DFT results

CH3CC* → CH2CC* + H* on Al/Rh-terminated RhAl(110) was studied in harmonic transition-state theory on r2SCAN+rVV10//rev-vdW-DF2 (remark: the same calculation in rev-vdW-DF2 missed its lab check on barriers), where its decadic logarithm of the forward rate coefficient in s⁻¹ at 200 °C equals 1.1, its decadic logarithm of the forward rate coefficient in s⁻¹ at 300 °C equals 3.1, its decadic logarithm of the forward rate coefficient in s⁻¹ at 400 °C equals 4.6 and its log10 of the reverse rate coefficient in s⁻¹ per surface site at 300 °C, for unit coverages of the reacting species equals 5.7.

the reaction CH3O* → HCHO* + H* on Al-terminated θ-CuAl2(001) was studied in harmonic transition-state theory on RPBE//rev-vdW-DF2, where its decadic logarithm of the forward rate coefficient in s⁻¹ at 200 °C equals -4.8, its decadic logarithm of the forward rate coefficient in s⁻¹ at 300 °C equals -2.0, its decadic logarithm of the forward rate coefficient in s⁻¹ at 400 °C equals 0.0 and its log10 of the reverse rate coefficient in s⁻¹ per surface site at 300 °C, for unit coverages of the reacting species equals 0.1.

Within harmonic transition-state theory on RPBE//rev-vdW-DF2, CH3C(C)C(CH2)CH3* + O* -> CH3C(CH2)C(C)CH2* + OH* on Ru (10-15) is found to have a lg(kf/s⁻¹) at 200 °C, site-normalised, unit coverages of 0.1, a lg(kf/s⁻¹) at 300 °C, site-normalised, unit coverages of 2.3, a lg(kf/s⁻¹) at 400 °C, site-normalised, unit coverages of 3.9 and a log10 of the reverse rate coefficient in s⁻¹ per surface site at 300 °C, for unit coverages of the reacting species of 1.4.

the decomposition of surface-bound BCl3 to surface-bound BCl2 and Cl on Mo(321) with 23.4 coadsorbed B atoms per nm² (slab cell with a surface area of 1.11 nm²) was studied in harmonic transition-state theory on RPBE//rev-vdW-DF2 (remark: the surface itself rearranges; the layer rearranges into a lower form than its reference; an adsorbed state may be short-lived; the layer has a lower arrangement that the search missed; the saddle has no imaginary mode on a rigid slab; counts from the reactant's rearranged layer; the reactant is unbound in this method, so this means little), where its decadic logarithm of the forward rate coefficient in s⁻¹ at 200 °C equals 12.1, its decadic logarithm of the forward rate coefficient in s⁻¹ at 300 °C equals 12.2 and its decadic logarithm of the forward rate coefficient in s⁻¹ at 400 °C equals 12.2.

the decomposition of surface-bound O3 to surface-bound O2 and O on Rh(111) with 4.0 coadsorbed Cl atoms per nm² (slab cell with a surface area of 1.01 nm²) was studied in harmonic transition-state theory on rev-vdW-DF2 (remark: this method missed its lab check on clean surfaces' barriers; an adsorbed state may be short-lived; it may split as it lands; a stray imaginary mode, so a lower structure may lie near; no saddle was found on the path), where its decadic logarithm of the forward rate coefficient in s⁻¹ at 200 °C equals 12.3, its decadic logarithm of the forward rate coefficient in s⁻¹ at 300 °C equals 12.6 and its decadic logarithm of the forward rate coefficient in s⁻¹ at 400 °C equals 12.8.

CH3NCH* → CH3N* + CH* on the Si-terminated TiSi(210) surface (b < c < a) was studied in harmonic transition-state theory on r2SCAN+rVV10//rev-vdW-DF2 (remark: the same calculation in rev-vdW-DF2 missed its lab check on barriers), where its decadic logarithm of the forward rate coefficient in s⁻¹ at 200 °C equals 5.2, its decadic logarithm of the forward rate coefficient in s⁻¹ at 300 °C equals 6.6, its decadic logarithm of the forward rate coefficient in s⁻¹ at 400 °C equals 7.7 and its log10 of the reverse rate coefficient in s⁻¹ per surface site at 300 °C, for unit coverages of the reacting species equals -2.8.

the decomposition of adsorbed Ta(NH3)F2 to adsorbed Ta(NH2)F2 and adsorbed H on the nitrogen-terminated (10-11) face of ε-TaN was studied in harmonic transition-state theory on RPBE//rev-vdW-DF2, where its decadic logarithm of the forward rate coefficient in s⁻¹ at 200 °C equals 5.5, its decadic logarithm of the forward rate coefficient in s⁻¹ at 300 °C equals 6.7, its decadic logarithm of the forward rate coefficient in s⁻¹ at 400 °C equals 7.6 and its log10 of the reverse rate coefficient in s⁻¹ per surface site at 300 °C, for unit coverages of the reacting species equals -4.6.

the reaction CH2N* → HCN* + H* on Si-terminated TaSi2(10-12) was studied in harmonic transition-state theory on optB88-vdW//rev-vdW-DF2 (remark: the same calculation in rev-vdW-DF2 missed its lab check on barriers; the surface itself rearranges), where its decadic logarithm of the forward rate coefficient in s⁻¹ at 200 °C equals -1.0, its decadic logarithm of the forward rate coefficient in s⁻¹ at 300 °C equals 1.5, its decadic logarithm of the forward rate coefficient in s⁻¹ at 400 °C equals 3.3 and its log10 of the reverse rate coefficient in s⁻¹ per surface site at 300 °C, for unit coverages of the reacting species equals 3.8.

CH2CHCH* → CHCHCH* + H* on Hf/N-terminated HfN(100) was studied in harmonic transition-state theory on RPBE//rev-vdW-DF2 (remark: the program warned about an electronic state), where its decadic logarithm of the forward rate coefficient in s⁻¹ at 200 °C equals 2.6, its decadic logarithm of the forward rate coefficient in s⁻¹ at 300 °C equals 4.4, its decadic logarithm of the forward rate coefficient in s⁻¹ at 400 °C equals 5.6 and its log10 of the reverse rate coefficient in s⁻¹ per surface site at 300 °C, for unit coverages of the reacting species equals 5.1.

the reaction SiOCH(CH3)2* → CH3CH(CH3)O* + Si* on Si-terminated C54-TiSi2(111) was studied in harmonic transition-state theory on RPBE//rev-vdW-DF2, where its decadic logarithm of the forward rate coefficient in s⁻¹ at 200 °C equals 3.0, its decadic logarithm of the forward rate coefficient in s⁻¹ at 300 °C equals 4.7 and its decadic logarithm of the forward rate coefficient in s⁻¹ at 400 °C equals 5.8.

Within harmonic transition-state theory on optB88-vdW//rev-vdW-DF2, the reaction Co(Me-amd)2* + H* → Co(Me-amd)* + HMe-amd* on Si-terminated CoSi2(111) (HMe-amd: N,N'-dimethylacetamidine, Me-amd: N,N'-dimethylacetamidinate) (remark: the same calculation in rev-vdW-DF2 missed its lab check on barriers) is found to have a lg(kf/s⁻¹) at 200 °C, site-normalised, unit coverages of 5.0, a lg(kf/s⁻¹) at 300 °C, site-normalised, unit coverages of 6.4, a lg(kf/s⁻¹) at 400 °C, site-normalised, unit coverages of 7.5 and a log10 of the reverse rate coefficient in s⁻¹ per surface site at 300 °C, for unit coverages of the reacting species of 0.3.

HCl* + O* → OH* + Cl* on the silicon-terminated (112) surface of tetragonal MoSi2 was studied in harmonic transition-state theory on RPBE//rev-vdW-DF2 (remark: the surface itself rearranges), where its lg(kf/s⁻¹) at 200 °C, site-normalised, unit coverages equals 10.9, its lg(kf/s⁻¹) at 300 °C, site-normalised, unit coverages equals 11.0, its lg(kf/s⁻¹) at 400 °C, site-normalised, unit coverages equals 11.0 and its log10 of the reverse rate coefficient in s⁻¹ per surface site at 300 °C, for unit coverages of the reacting species equals -4.3.

the reaction H2O* + O* → 2 OH* on Ni/Si-terminated NiSi(010) (axes b < a < c) was studied in harmonic transition-state theory on optB88-vdW//rev-vdW-DF2 (remark: the same calculation in rev-vdW-DF2 missed its lab check on barriers), where its lg(kf/s⁻¹) at 200 °C, site-normalised, unit coverages equals 11.7, its lg(kf/s⁻¹) at 300 °C, site-normalised, unit coverages equals 11.8, its lg(kf/s⁻¹) at 400 °C, site-normalised, unit coverages equals 11.9 and its log10 of the reverse rate coefficient in s⁻¹ per surface site at 300 °C, for unit coverages of the reacting species equals 6.1.

the reaction HCO* → CO* + H* on Ir(111) was studied in harmonic transition-state theory on RPBE//rev-vdW-DF2, where its decadic logarithm of the forward rate coefficient in s⁻¹ at 200 °C equals 10.3, its decadic logarithm of the forward rate coefficient in s⁻¹ at 300 °C equals 10.9, its decadic logarithm of the forward rate coefficient in s⁻¹ at 400 °C equals 11.3 and its log10 of the reverse rate coefficient in s⁻¹ per surface site at 300 °C, for unit coverages of the reacting species equals -1.8.

CH3CH(CH2)CH3 ligand loss from Al(CH3CH(CH2)CH3)F2* to give AlF2* and CH3CH(CH2)CH3* on aluminum-terminated γ-TiAl(110) was studied in harmonic transition-state theory on rev-vdW-DF2 (remark: this method missed its lab check on barriers), where its decadic logarithm of the forward rate coefficient in s⁻¹ at 200 °C equals 6.7, its decadic logarithm of the forward rate coefficient in s⁻¹ at 300 °C equals 7.7, its decadic logarithm of the forward rate coefficient in s⁻¹ at 400 °C equals 8.5, its log10 of the reverse rate coefficient in s⁻¹ per surface site at 300 °C, for unit coverages of the reacting species equals 11.9 and its log10 γ at 300 °C, γ = reaction probability per gas-surface collision equals 0.0.

Within harmonic transition-state theory on r2SCAN+rVV10//rev-vdW-DF2, cleavage of chlorine from surface-bound Al(CH3)Cl, with Al(CH3) and Cl both staying adsorbed, on Al3Ta(110) terminated by aluminum (remark: the same calculation in rev-vdW-DF2 missed its lab check on barriers) is found to have a decadic logarithm of the forward rate coefficient in s⁻¹ at 200 °C of 7.8, a decadic logarithm of the forward rate coefficient in s⁻¹ at 300 °C of 8.9, a decadic logarithm of the forward rate coefficient in s⁻¹ at 400 °C of 9.7 and a log10 of the reverse rate coefficient in s⁻¹ per surface site at 300 °C, for unit coverages of the reacting species of 13.1.

MoO(OH)Cl_ads → MoOCl_ads + OH_ads on Mo2N(001) (β phase, Mo/N surface termination) was studied in harmonic transition-state theory on rev-vdW-DF2 (remark: this method missed its lab check on barriers), where its decadic logarithm of the forward rate coefficient in s⁻¹ at 200 °C equals 6.6, its decadic logarithm of the forward rate coefficient in s⁻¹ at 300 °C equals 7.7, its decadic logarithm of the forward rate coefficient in s⁻¹ at 400 °C equals 8.4 and its log10 of the reverse rate coefficient in s⁻¹ per surface site at 300 °C, for unit coverages of the reacting species equals 9.2.

Within harmonic transition-state theory on RPBE//rev-vdW-DF2, CNH2* → CNH* + H* on Co/Si-terminated CoSi(100) is found to have a decadic logarithm of the forward rate coefficient in s⁻¹ at 200 °C of 6.0, a decadic logarithm of the forward rate coefficient in s⁻¹ at 300 °C of 7.3, a decadic logarithm of the forward rate coefficient in s⁻¹ at 400 °C of 8.2 and a log10 of the reverse rate coefficient in s⁻¹ per surface site at 300 °C, for unit coverages of the reacting species of 2.4.

Within harmonic transition-state theory on RPBE//rev-vdW-DF2, B–H bond scission of BH* to B* + H* over Cu(111) is found to have a decadic logarithm of the forward rate coefficient in s⁻¹ at 200 °C of -1.9, a decadic logarithm of the forward rate coefficient in s⁻¹ at 300 °C of 0.7, a decadic logarithm of the forward rate coefficient in s⁻¹ at 400 °C of 2.5 and a log10 of the reverse rate coefficient in s⁻¹ per surface site at 300 °C, for unit coverages of the reacting species of 10.2.

scission of SiCl3F* into SiCl3* and F* on the (011) face of IrSi terminated by Si (axes b < a < c) was studied in harmonic transition-state theory on optB88-vdW//rev-vdW-DF2 (remark: the same calculation in rev-vdW-DF2 missed its lab check on barriers; the path may rise further; only an estimate, as no saddle converged; further bonds break past the saddle), where its decadic logarithm of the forward rate coefficient in s⁻¹ at 200 °C equals 2.9, its decadic logarithm of the forward rate coefficient in s⁻¹ at 300 °C equals 4.5, its decadic logarithm of the forward rate coefficient in s⁻¹ at 400 °C equals 5.7, its log10 of the reverse rate coefficient in s⁻¹ per surface site at 300 °C, for unit coverages of the reacting species equals -7.0 and its log10 γ at 300 °C, γ = reaction probability per gas-surface collision equals -7.3.

cleavage of iodine from surface-bound CH3I, with CH3 and I both staying adsorbed, on Al3Ti(110) terminated by aluminum was studied in harmonic transition-state theory on r2SCAN+rVV10//rev-vdW-DF2 (remark: the same calculation in rev-vdW-DF2 missed its lab check on barriers), where its decadic logarithm of the forward rate coefficient in s⁻¹ at 200 °C equals 6.1, its decadic logarithm of the forward rate coefficient in s⁻¹ at 300 °C equals 7.2, its decadic logarithm of the forward rate coefficient in s⁻¹ at 400 °C equals 8.0, its log10 of the reverse rate coefficient in s⁻¹ per surface site at 300 °C, for unit coverages of the reacting species equals -5.0 and its log10 γ at 300 °C, γ = reaction probability per gas-surface collision equals -4.0.

SiH3SiH* → SiH3* + SiH* on Ni-terminated δ-Ni2Si(100) (b < a < c) was studied in harmonic transition-state theory on rev-vdW-DF2 (remark: this method missed its lab check on barriers), where its decadic logarithm of the forward rate coefficient in s⁻¹ at 200 °C equals 9.4, its decadic logarithm of the forward rate coefficient in s⁻¹ at 300 °C equals 9.9, its decadic logarithm of the forward rate coefficient in s⁻¹ at 400 °C equals 10.3 and its log10 of the reverse rate coefficient in s⁻¹ per surface site at 300 °C, for unit coverages of the reacting species equals 6.6.

the elementary step SiH4* + * → SiH3* + H* on tetragonal WSi2(112) with Si termination was studied in harmonic transition-state theory on r2SCAN+rVV10//rev-vdW-DF2 (remark: the same calculation in rev-vdW-DF2 missed its lab check on barriers), where its decadic logarithm of the forward rate coefficient in s⁻¹ at 200 °C equals 7.4, its decadic logarithm of the forward rate coefficient in s⁻¹ at 300 °C equals 8.0, its decadic logarithm of the forward rate coefficient in s⁻¹ at 400 °C equals 8.4, its log10 of the reverse rate coefficient in s⁻¹ per surface site at 300 °C, for unit coverages of the reacting species equals -2.6 and its log10 γ at 300 °C, γ = reaction probability per gas-surface collision equals -3.7.

Within harmonic transition-state theory on optB88-vdW//rev-vdW-DF2, the reaction Ni(CH3CH(CH3)NCHCNCH(CH3)CH3)(iPr-dad)* → Ni(iPr-dad)* + CH3CH(CH3)NCHCNCH(CH3)CH3* on Si-terminated NiSi2(111) (iPr-dad: 1,4-diisopropyl-1,4-diazabutadiene) (remark: the same calculation in rev-vdW-DF2 missed its lab check on barriers) is found to have a decadic logarithm of the forward rate coefficient in s⁻¹ at 200 °C of 2.5, a decadic logarithm of the forward rate coefficient in s⁻¹ at 300 °C of 4.3, a decadic logarithm of the forward rate coefficient in s⁻¹ at 400 °C of 5.5 and a log10 of the reverse rate coefficient in s⁻¹ per surface site at 300 °C, for unit coverages of the reacting species of 0.7.